{"formula": "Au1 Bi1 In1 Ni3", "sg": "P3m1, no. 156", "case": "neutral vacant Ni site (next to 2 Au, 3 Bi, 3 In and 6 Ni), 36-atom host supercell", "xc": "r²SCAN+rVV10", "D(E) averaged from about 0.4 eV below to about 0.4 eV above EF [states/eV per atom]": 0.545}
{"formula": "hcp aluminum", "sg": "P63/mmc, no. 194", "case": "Nb on a lattice site, 5.56% Nb doping", "xc": "BEEF-vdW", "remark": "doubtful: the k-mesh, or the interpolation on it, may be too coarse", "D(E) averaged from about 0.4 eV below to about 0.4 eV above EF [states/eV per atom]": 0.437}
{"formula": "NiCu2O4", "sg": "Fddd", "xc": "BLYP", "D(E) averaged from about 0.4 eV below to about 0.4 eV above EF [states/eV per atom]": 0.521, "degree of spin polarisation around EF [%]": -33.36, "largest single-site spin moment (m_max) [μ_B]": 1.447}
{"formula": "Ag1 Au9 Mn2", "sg": "P4/mmm, no. 123", "xc": "DFT-PBEsol", "remark": "not the ground state", "D(E) averaged from about 0.4 eV below to about 0.4 eV above EF [states/eV per atom]": 0.485, "degree of spin polarisation around EF [%]": -41.46, "largest single-site spin moment (m_max) [μ_B]": 4.196}
{"formula": "pyrite-type iridium oxide", "xc": "vdW-DF-cx", "D(E) averaged from about 0.4 eV below to about 0.4 eV above EF [states/eV per atom]": 0.620}
{"formula": "Ir2 Sn2 Zn1", "sg": "P-3m1, no. 164", "xc": "DFT-r2SCAN", "D(E) averaged from about 0.4 eV below to about 0.4 eV above EF [states/eV per atom]": 0.374}
{"formula": "Ge1 La2 Zn3", "sg": "Pmm2, no. 25", "xc": "r²SCAN+D3(BJ)-ATM+SOC", "D(E) averaged from about 0.4 eV below to about 0.4 eV above EF [states/eV per atom]": 0.767}
{"formula": "Mo5 Nb1 Pt2", "sg": "P-4m2, no. 115", "case": "neutral vacant Pt site, 32-atom host supercell", "xc": "DFT-PBEsol", "D(E) averaged from about 0.4 eV below to about 0.4 eV above EF [states/eV per atom]": 1.022}
{"formula": "La6CN2O3", "sg": "C2/m", "case": "F substituting for O (site 1 of 2), 11.1% F", "xc": "r²SCAN+D3(BJ)-ATM", "D(E) averaged from about 0.4 eV below to about 0.4 eV above EF [states/eV per atom]": 0.265}
{"formula": "Al4 Ni2 Ti1 Zn1", "sg": "I4/mmm, no. 139", "xc": "DFT-HSE06", "D(E) averaged from about 0.4 eV below to about 0.4 eV above EF [states/eV per atom]": 0.315}
{"formula": "L12 PdCu3", "sg": "Pm-3m, no. 221", "case": "Li substituting for Cu, 16.7% Li doping", "xc": "DFT-r2SCAN", "D(E) averaged from about 0.4 eV below to about 0.4 eV above EF [states/eV per atom]": 0.283}
{"formula": "Ag1 Ba4 Ge1", "sg": "C2/c, no. 15", "case": "neutral C interstitial, 24-atom host supercell", "xc": "AM05", "remark": "doubtful: the average over energy may be far from the value at the Fermi level itself, and can even change the other way", "D(E) averaged from about 0.4 eV below to about 0.4 eV above EF [states/eV per atom]": 0.947}
{"formula": "Mg1 N1 Y3", "sg": "Pm-3m, no. 221", "case": "neutral antisite Mg on the Y sublattice, 40-atom host supercell", "xc": "DFT-PBEsol", "D(E) averaged from about 0.4 eV below to about 0.4 eV above EF [states/eV per atom]": 0.843}
{"formula": "Al1 C2 Mo1 Ti2", "sg": "P63mc, no. 186", "case": "neutral vacant Al site, 48-atom host supercell", "xc": "DFT-HSE06", "D(E) averaged from about 0.4 eV below to about 0.4 eV above EF [states/eV per atom]": 0.328}
{"formula": "Ag9Zn2Ga", "sg": "P4/mmm", "xc": "DFT-r2SCAN", "D(E) averaged from about 0.4 eV below to about 0.4 eV above EF [states/eV per atom]": 0.280}
{"formula": "Sb1 Y2", "sg": "I4/mmm, no. 139", "case": "Si substituting for Sb, 1 out of 10", "xc": "DFT-PBEsol", "D(E) averaged from about 0.4 eV below to about 0.4 eV above EF [states/eV per atom]": 1.037}